Computed values

Calculations on an O atom (bonded to 1 In and 2 Ga; 3.61 Å from the defect) at interstitial H (charge -1; as a hydroxyl; nearest metals Ga at 2.5 Å, In at 2.6 Å, In at 2.7 Å, In at 3.0 Å and In at 3.2 Å) in a-InGaZnO (In:Ga:Zn = 2:3:1) with LAK on r²SCAN geometries (remark: such values missed their lab check; a learned potential made the glass; it may ionize in a larger cell; metals trap two of the electrons, and in HSE06 such forms are almost never as stable as charge +1) yield a quadrupole coupling C_Q of ¹⁷O of 5.38 MHz.
Calculations on an O atom (bonded to 1 In and 2 Zn; 3.85 Å from the defect) at an O vacancy (charge 0; the missing O was bonded to 3 In and 1 Zn; nearest metals Zn at 1.5 Å, In at 2.1 Å, In at 2.1 Å, In at 2.6 Å and In at 3.5 Å) in amorphous In-Ga-Zn oxide (In:Ga:Zn = 2:1:1) with HSE06 on r²SCAN geometries (remark: such values missed their lab check; a learned potential made the glass; it may ionize in a larger cell) yield a quadrupole coupling C_Q of ¹⁷O of 3.25 MHz.
With LAK on r²SCAN geometries, we obtain for an O atom (bonded to 2 In and 1 Zn; 2.66 Å from the defect) at interstitial H (charge -1; as H on metal; nearest metals Ga at 1.6 Å, Ga at 1.9 Å, Zn at 3.1 Å, In at 3.1 Å and Ga at 3.4 Å) in a-InGaZnO (In:Ga:Zn = 2:1:2) (remark: such values missed their lab check; a learned potential made the glass; usually not the lowest form at this charge; includes a lasting rearrangement of the glass) a quadrupole coupling C_Q of ¹⁷O of 2.40 MHz.
With HSE06 on r²SCAN geometries, we obtain for an O atom (bonded to 4 In; 3.73 Å from the defect) at an O vacancy holding two H (charge 0; as two H on metals; the missing O was bonded to 1 In and 2 Ga; nearest metals Ga at 2.1 Å, In at 2.1 Å, Ga at 2.4 Å, Ga at 3.2 Å and In at 3.7 Å) in amorphous In-Ga-Zn oxide (In:Ga:Zn = 3:2:1) (remark: such values missed their lab check; a learned potential made the glass; the sign means little, as η is near 1) a quadrupole coupling C_Q of ¹⁷O of 2.94 MHz.